Simulation summary

star-C4 adsorbed on Ni-terminated δ-Ni2Si(100) (axes b < a < c), star-C4: three bare carbon atoms around a fourth by rev-vdW-DF2 (remark: the surface itself rearranges) => shortest C-Ni distance (adsorbate C, surface Ni) 1.89 Å, shortest C-Si distance (adsorbate C, surface Si) 1.83 Å, maximum C–C bond distance in the adsorbate 1.54 Å
CHCHN adsorbed on the Al/Ni-terminated NiAl(110) surface by rev-vdW-DF2 => shortest C-Ni distance (adsorbate C, surface Ni) 1.99 Å, shortest C-Al distance (adsorbate C, surface Al) 2.28 Å, shortest N-Al distance (adsorbate N, surface Al) 1.91 Å, shortest N-Ni distance (adsorbate N, surface Ni) 2.07 Å, longest C-H bond length in the adsorbate 1.11 Å, C–C bond distance in the adsorbate 1.43 Å